Task: estimate the harmonic transition-state theory on r2SCAN+rVV10//rev-vdW-DF2 result for the reaction SiCl2N(C(CH3)(NCH(CH3)2))(CH(CH3)2)* → iPr-amd* + SiCl2* on Ni-terminated δ-Ni2Si(100) (axes b < a < c) (iPr-amd: N,N'-diisopropylacetamidinate) (remark: the same calculation in rev-vdW-DF2 missed its lab check on barriers).
Answer: log10(k$_{f}$/s⁻¹) at 200 °C 7.0, log10(k$_{f}$/s⁻¹) at 300 °C 7.9, log10(k$_{f}$/s⁻¹) at 400 °C 8.6 and log10 k$_{b}$ (s⁻¹ per site, unit coverages) at 300 °C 5.7

Q: What does TASK give for near-interfacial O_i defect in a SiO$_{2}$/Si$_{3}$N$_{4}$ stack (on the a-Si$_{3}$N$_{4}$ side, 2.4 Å from interface 1, bonds to Si: 2 at charge 0, 2 at charge -2) (remark: one site in one model; a metastable level in HSE06; the same calculation in HSE06 missed its lab check)?
A: The 0/-1 CTL referenced to the VBM of amorphous Si$_{3}$N$_{4}$ is 1.45 eV and the -1/-2 CTL referenced to the VBM of amorphous Si$_{3}$N$_{4}$ is 0.85 eV.